Simulation summary

formula  case  theory  remark  highest H vibrational frequency in the harmonic approximation [1/cm]  Bader charge on H [e]
V_OH defect (one H inside an O vacancy) in a-In-Ga-Zn-O with In:Ga:Zn = 3:2:1  charge state -1, H bonded to Ga (1.52 Å), closest O 2.60 Å away from H  DFT (r2SCAN)  a learned potential made the glass; this method's wavenumbers just missed their lab check  2123  -0.33
hydrogen interstitial defect in a-In-Al-O, In/Al = 2/1  in charge state -1, with hydrogen bound to three indium atoms (1.85, 2.20, 2.36 Å) and 2.43 Å from the nearest oxygen  DFT (r2SCAN)  a learned potential made the glass; this method's wavenumbers just missed their lab check  1404  -0.47
V_OH defect (one H inside an O vacancy) in a-In-Mg-Zn-O with In:Mg:Zn = 3:1:2  charge state +1, H bonded to two In atoms (1.94 and 2.11 Å), closest O 2.72 Å away from H  DFT (r2SCAN)  a learned potential made the glass; this method's wavenumbers just missed their lab check  1071  -0.45
hydrogen interstitial defect in a-In-W-O, In/W = 5/1  charge state -1, H bonded to two In atoms (1.82 and 1.97 Å), closest O 2.57 Å away from H  DFT (r2SCAN)  a learned potential made the glass; this method's wavenumbers just missed their lab check  1535  -0.40